We ran PBEsol on the (11-20) face of trigonal YScInN3 (yttrium scandium indium nitride) [P3m1, trigonal] (t_film = 10.0 Å) and found that its IP is 3.72 eV. When the (11-20) face of rhombohedral ordered CdS0.5Se0.5 [R-3m, rhombohedral] (t_film = 3.9 Å) is calculated with PBE, the IP is 5.32 eV. When a sheet of BiSbI6 is calculated with PBE, the IP is 6.35 eV. We ran r2SCAN+rVV10 on a sheet of Zr2SSe2Te and found that its IP is 5.40 eV.